First-principles data

HSE06 hybrid DFT predicts that the C-Co pair (C_Si–Co_i) in Si-I (charge 0, spin 1/2, about C2v symmetry, nucleus: Si with 4 Si at 2.36 to 2.44 Å, 4.7 Å from the atom with the most spin, mean of 2 alike) has a Voronoi spin population of the atom of -0.002 electrons and a local s-channel spin population (PAW-sphere projection) of -0.001 electrons.

PBEsol on HSE06 geometries predicts that Ga incorporated on the Si sublattice in 4H-SiC in P6_3mc, #186 (4H polytype, charge 0, spin 1/2, on the hexagonal site of Si, about C1 symmetry, nucleus: Si with 4 C at 1.87 to 1.90 Å, 4.86 Å from the atom with the most spin) has a Voronoi spin population of the atom of 0.009 electrons.